compound; case; functional; remark; computed mean position of the minority-spin Ge p level in the band gap with respect to the valence band top [eV]; computed lower edge of the minority-spin Ge p in-gap level relative to the valence band maximum [eV]; computed top of the minority-spin Ge p impurity band in the band gap, measured from the valence band maximum [eV]; fractional occupation of the minority-spin Ge p level within the gap [%]; Ge-projected weight of the minority-spin Ge p level within the bandgap [%]
InAlP2 (P-4m2) with Ge on 1.56% of the P sites (3.4×10²⁰ cm⁻³); ordered alloy, periodic array of neutral dopants, at the undoped r2SCAN lattice, no spin-orbit coupling; TASK on r²SCAN geometries; not checked against measurements; 0.51; 0.43; 0.66; 0.0; 28